Within r2SCAN+SOC, GaTi₇N₂ (space group Fm-3m, #225) is found to have a density of states within about 0.2 eV of the Fermi level of 0.999 states/eV per atom.

Within r2SCAN meta-GGA, Ba2ScZrO6 (space group Fm-3m) is found to have a density of states within about 0.2 eV of the Fermi level of 0.704 states/eV per atom, a shear modulus (Hill average) of 80.04 GPa, a Young's modulus (Hill average) of 202.2 GPa, an elastic constant C11 of 272.3 GPa, an elastic constant C12 of 76.92 GPa and an elastic constant C44 of 70.04 GPa.

MoIr (space group Cmmm) was studied in PBEsol+SOC, where its density of states within about 0.2 eV of the Fermi level equals 0.830 states/eV per atom.

Within DFT-LDA, PbVO₂ (space group R-3m, #166) (uniaxial strain ∥ [1-100]: +3%) is found to have a density of states within about 0.2 eV of the Fermi level of 0.859 states/eV per atom, a mean Fermi velocity of 2.300 10⁵ m/s, a spin polarisation near the Fermi level of 89.44 % and a largest spin moment on one atom of 1.669 μB.

Within vdW-DF3-opt1, Cu₃LaSi (space group P4mm, #99) is found to have a density of states within about 0.2 eV of the Fermi level of 0.593 states/eV per atom.

Co5Al4Ge (space group P4/mmm) was studied in DFT-LDA, where its density of states within about 0.2 eV of the Fermi level equals 0.664 states/eV per atom, its spin polarisation near the Fermi level equals 11.58 % and its largest spin moment on one atom equals 0.391 μB.

Within DFT-LDA, molybdenum diarsenide (space group C2/m, #12) is found to have a density of states within about 0.2 eV of the Fermi level of 0.343 states/eV per atom.

Zr6CSb (space group R-3) was studied in vdW-DF-cx, where its density of states within about 0.2 eV of the Fermi level equals 0.778 states/eV per atom.